{"formula": "CuCsS", "sg": "#63", "xc": "GGA-PBEsol", "remark": "doubtful", "hole mass (harmonic mean over directions) [m_e]": 0.515}
{"formula": "SrO₃", "sg": "#41", "xc": "r²SCAN", "hole mass (harmonic mean over directions) [m_e]": 2.106, "shear modulus (Hill average) [GPa]": 19.51, "Young's modulus (Hill average) [GPa]": 53.30, "Poisson's ratio (Hill average)": 0.365, "longitudinal speed of sound in a polycrystal [km/s]": 4.838, "transverse speed of sound in a polycrystal [km/s]": 2.227}